Calculated properties

When the reaction Ti(NMe2)4 → Ti(NMe2)3* + NMe2* (Ti(NMe2)4 = tetrakis(dimethylamido)titanium) on amorphous TiO2 with 4.1 OH per 100 Å² of surface (1.46 nm² supercell) is calculated with HSE06-D3(BJ)//r2SCAN+rVV10 (remark: r2SCAN+rVV10 missed its lab check on barriers; a higher saddle may lie on the way; one patch of a glass that a learned potential made), the ETS − EIS, with the adsorbed state as initial state (IS) is 0.09 eV and the apparent barrier (transition state vs. separated reactants) is -1.84 eV. When the reaction O-H* + Ru(chd)(CO)3 → O-Ru(CO)3(chd·H)* (Ru(chd)(CO)3 = tricarbonyl(1,3-cyclohexadiene)ruthenium) on β-Si3N4(0001) with 6.0 OH and 6.0 NH per nm² (1.50 nm² cell) is calculated with HSE06-D3(BJ)//r2SCAN+rVV10 (remark: r2SCAN+rVV10 missed its lab check on barriers; a lower path may exist; the slab has a lower form), the ETS − EIS, with the adsorbed state as initial state (IS) is 1.28 eV and the apparent barrier (transition state vs. separated reactants) is 0.60 eV. When the etch step (*O)2Si(OH)2 + H2O(g) + H2O(g) → (*O)Si(OH)3 + *OH + H2O(g) (H2O breaking the Si-O back bond, with a second H2O as the proton's relay; once the site has reacted with 1 H2O) on OH-covered SiO2 (101) surface (α-cristobalite model) with 4.9 (Si-O)3Si-OH groups per nm² (1.63 nm² surface cell) is calculated with RPBE//r2SCAN+rVV10 (remark: r2SCAN+rVV10 missed its lab check on barriers; a higher saddle may lie on the way), the forward activation barrier starting from the adsorbed reactant is 1.58 eV, the energy of the transition state relative to the isolated reactants is 0.88 eV and the reverse reaction barrier with the products still adsorbed is 0.90 eV. When the reaction In (second layer) + Si (top layer) → In (top layer) + Si (second layer) (direct exchange between the top two layers; the two bonded atoms swap places directly, with no adatom or vacancy to help) on clean Si(001)-2×1 (2.36 nm² cell) is calculated with r2SCAN+rVV10 (remark: not checked against measurements; the surface rearranged as it relaxed), the energy barrier is 1.06 eV and the ΔE‡_rev is 1.72 eV.